Simulation summary

Within r2SCAN+rVV10, trigonal CaGeAsBr3 in No. 156 is found to have a density of 4.01 g/cm³, an energy above competing phases of 53 meV/atom and a cohesive energy of 3.55 eV/atom.

When KIrO3 (KSbO3 type, Pn-3) is measured, the density is 6.5 g/cm³. Within DFT (r2SCAN), KIrO3 in Pm-3m is found to have a density of 7.78 g/cm³, an energy above competing phases of 171 meV/atom, a cohesive energy of 4.36 eV/atom and a states at Fermi level of 0.40 per eV per atom.

Within DFT (r2SCAN), TiVZnB2 in Amm2 is found to have a density of 5.86 g/cm³, an energy above competing phases of 128 meV/atom, a cohesive energy of 5.30 eV/atom and a states at Fermi level of 0.45 per eV per atom.

orthorhombic V2Pt3S8 in No. 55 was studied in DFT (r2SCAN), where its density equals 6.26 g/cm³ and its cohesive energy equals 4.57 eV/atom.

rhombohedral SnZr4C3 in No. 166 was studied in DFT (r2SCAN), where its density equals 6.90 g/cm³, its cohesive energy equals 7.05 eV/atom and its states at Fermi level equals 0.28 per eV per atom.

Cs2NaTaO4 in P21/m was studied in DFT (r2SCAN), where its density equals 5.30 g/cm³, its energy above competing phases equals 6 meV/atom and its cohesive energy equals 5.18 eV/atom.

Within DFT (r2SCAN), trigonal Ir2Mg3H6 in No. 164 is found to have a density of 7.57 g/cm³ and a cohesive energy of 3.52 eV/atom.

Within hybrid DFT (HSE06), orthorhombic HfScAsS2 in No. 70 is found to have a density of 5.50 g/cm³ and an energy above competing phases of 116 meV/atom.